Simulation summary

compound & symmetry & case & method & remark & result \\
\hline
interstitial H in amorphous In-Ga-Zn oxide (In:Ga:Zn = 5:1:6) & - & 162-atom sample no. 2 & HSE06 (relaxed in HSE06) & a learned potential made the glass; the activation energy is too high, to judge by measurements & long-range migration barrier from the deepest site (charge +1) 1.11 eV \\
Ni$_{2}$In$_{3}$ intermetallic & P$\bar{3}$m1 & - & r2SCAN + Boltzmann transport & this method missed its lab check & phonon-limited resistivity at 373 K (along a) 8.16 μΩ cm; phonon-limited resistivity at 373 K (along c) 12.0 μΩ cm; phonon-limited resistivity at 373 K (averaged over directions) 9.13 μΩ cm \\
[Co(NO$_{3}$)(H$_{2}$O)$_{5}$]2+ (solvent: water) & - & octahedral, singlet, ligand bound by 1 O; ligand, in any protonation state: nitrate & B3LYP-D4/C-PCM with no outer waters & - & bond length from Co to the ligand's O 1.900 Å; shortest bond length from Co to water 1.906 Å; longest bond length from Co to water 1.925 Å \\
the first transition state in the aqueous cleavage of the Si-O bond of Si(OH)2(O⁻)-OSiH3 (a cluster model of SiO2 in an alkali) by water & - & 3 further explicit waters, in pure water, associative path; at this point: Si-O forms & B3LYP-D4/C-PCM & - & Si-O distance (bond to the leaving group) 1.669 Å; magnitude of the imaginary frequency 176 cm-1; Si-O distance (forming bond) 2.402 Å; angle between the forming bond and the bond to the leaving group 176 degrees \\
cubic diamond (C) & - & Na on a lattice site, charge q = 0, 2S = 3 & r2SCAN + T-matrix and Boltzmann transport & this method missed its lab check; leaves out scattering by the defect's spin or reorientation; rough, as a distortion around the defect is nearly unstable & lattice thermal conductivity at 300 K (1e17 defects/cm³) 2270 W/(m K); lattice thermal conductivity at 300 K (1e18 defects/cm³) 2120 W/(m K); lattice thermal conductivity at 300 K (1e19 defects/cm³) 1510 W/(m K); lattice thermal conductivity at 300 K (1e20 defects/cm³) 525 W/(m K) \\
orthorhombic Hf0.5Zr0.5O2 between W(001) electrodes with 6.0 more O per nm² & - & Hf atom (bonded to 7 O at 2.04 to 2.40 Å; 3.0 Å into the orthorhombic Hf0.5Zr0.5O2 from the electrode's outer plane that the polarization points away from) in a stack & LAK ΔSCF on r2SCAN geometries & atoms' shifts narrowly missed their lab check; one small model of the interface; the stack has a lower, rebuilt form; the shift's zero is unsure by a few tenths of an eV; the frozen core made Hf's shifts 21% too large in test molecules & core-level Hf 4f binding-energy shift (relative to the mean line 3 to 5.5 Å from the metal in the orthorhombic Hf0.5Zr0.5O2) -0.22 eV \\
PtSi deposition on the Si-terminated (011) face of PtSi (indexed with b < a < c) by thermal ALD with successive exposures to PtCl2(CO)2 and SiH3N(CH3)2 & - & doses: 10 Pa for 2 s then 100 Pa for 10 s, with 5 s purges & a mean-field microkinetic model on r2SCAN+rVV10//rev-vdW-DF2 (worse than guessing on published processes) & this model missed its lab check; growth from the precursor alone may be false; the model has no sink for the precursor's carbon, so any that stays limits growth; some by-products' volatility is assumed; saturation is unsure, as dense layers rebuild the surface; a dose's limit may be the assumed depth at some temperatures & lowest temperature of the ALD window (scanned from 50 to 400 °C) 350 °C \\
Ir & Fm$\bar{3}$m & O trapped at a vacancy, vacancies in thermal equilibrium, H$_{2}$O and H$_{2}$ partial pressures of 1 bar each, neglecting compound formation & PBEsol on rescaled r2SCAN geometries & not checked against measurements & log10 of the solubility in O atoms per host atom (100 °C) -61.3; log10 of the solubility in O atoms per host atom (400 °C) -34.6; log10 of the solubility in O atoms per host atom (800 °C) -22.0 \\
threefold-coordinated Ga atom with one dangling bond and three N neighbours, near the interface between Si$_{3}$N$_{4}$ and the polar faces of GaN & - & interface 1 (Si$_{3}$N$_{4}$ on Ga-polar GaN(0001)), 0.6 Å into the GaN & hybrid DFT (HSE06) & one site in one model; a metastable level; this method failed its lab check on Si and SiC & vertical level above valence band of GaN (charge 0 to +1) 1.46 eV; relaxation energy after the vertical transition (charge 0 to +1) 1.19 eV; mass-weighted displacement ΔQ between the charge states (+1/0) 4.3 amu^½ Å \\
bare α-Al2O3(0001) & - & surface Al atom (bonded to 3 O, and to Cl of the adsorbate; 0.4 Å above the adsorbate-free surface's top heavy atom; one of 2 alike) beside the adsorbed product of the step HfCl3* → HfCl2* + Cl* (earlier: HfCl4 dissociates at its bond to Cl), coverage 0.73 per nm² & PBEsol ΔSCF on r2SCAN+rVV10 geometries & its lab check passed, but had no case like this; its calibration, in a metal, may not carry over; the product may have lower forms & core-level Al 2p3/2 binding energy (from the vacuum level of the adsorbate-free surface, calibrated to one measured line) 78.96 eV \\
CoSi$_{2}$ (cobalt silicide) & Fm$\bar{3}$m & O interstitial & PBEsol + defect scattering theory & not checked against measurements & residual resistivity in the dilute limit 8.26 μΩ cm per at.% \\
4H-SiC & P6$_{3}$mc & missing Si atom paired with a substitutional Cl impurity at the C site, 4H polytype, charge +1, spin 1, on the hexagonal site of Si and the quasi-cubic site of C, about Cs symmetry, nucleus: C with 3 Si at 1.82 to 1.83 Å, 3.33 Å from the atom with the most spin & hybrid DFT (HSE06) & - & isotropic ¹³C hyperfine coupling a 56.4 MHz; axial ¹³C hyperfine coupling b (A∥ = a + 2b) 19.1 MHz; net spin on the atom (in its Voronoi cell) 0.440 electrons; net s spin on the atom (in its PAW sphere) 0.023 electrons; net p spin on the atom (in its PAW sphere) 0.222 electrons \\
amorphous phase of In-Ga-Zn-O with 1:4:1 cation stoichiometry & - & O atom (bonded to 3 Ga; 1.70 Å from the defect) at interstitial H (charge -1; as a hydroxyl; nearest metals Ga at 2.4 Å, In at 2.4 Å, Ga at 2.6 Å, Ga at 2.7 Å and Ga at 3.3 Å) & LAK on r2SCAN geometries & such values missed their lab check; a learned potential made the glass; metals trap two of the electrons, and in HSE06 such forms are almost never as stable as charge +1; includes a lasting rearrangement of the glass; the sign means little, as η is near 1 & quadrupole coupling C_Q of ¹⁷O 2.37 MHz \\
an adlayer of CN on Sc/Si-terminated ScSi(010) (axes c < a < b) & - & 1.16 nm² cell & r2SCAN+rVV10//rev-vdW-DF2 & not checked against measurements; the surface itself rearranges; may be far too high, as forms that rebuild the surface were set aside & mean formation energy per adsorbate (8.6 per nm², against CH4(g), NH3(g) and H2(g)) 2.39 eV; mean formation energy per adsorbate (9.5 per nm², against CH4(g), NH3(g) and H2(g)) 2.52 eV; mean formation energy per adsorbate (10.3 per nm², against CH4(g), NH3(g) and H2(g)) 2.77 eV \\
the gas-phase dissociative electron attachment e⁻ + PHMe → PMe⁻ + H & - & - & B2GP-PLYP-D3(BJ)//ωB97X-D3(BJ) & not checked against measurements & thermochemical threshold energy at 0 K 2.59 eV \\
P substituting for Si at the coincidence interface of C54 TiSi2(001) with Si-terminated 3C-SiC(111) & - & 1 solute per 0.59 nm², 3:7 surface-cell coincidence, twist 10.7°, SiC strain 1.6% and 1%, axes set so that a < b < c & DFT (r2SCAN) & not checked against measurements; an idealized interface, with no sites tried inside the SiC; includes a transfer of charge that parted faces wouldn't have & free-surface segregation energy from a substitutional site in bulk TiSi2 (negative if bound) (solute on the SiC fracture surface) -0.76 eV \\